At the level of a mean-field microkinetic model on rev-vdW-DF2 (worse than guessing on published processes), thermal ALD of Ru on Ru(10-11) from Ru(dmbd)(CO)3, then O2 (doses: 10 Pa for 2 s then 100 Pa for 10 s, with 5 s purges, dmbd: 2,3-dimethylbutadiene) (remark: this model missed its lab check; the precursor already loosens a ligand as it lands; the model has no sink for the precursor's carbon, so any that stays limits growth; saturation is unsure, as dense layers rebuild the surface; self-limited growth) shows a net Ru growth per cycle (300 °C) of 2.8 atoms/nm² and a net Ru growth per cycle (400 °C) of 4.2 atoms/nm².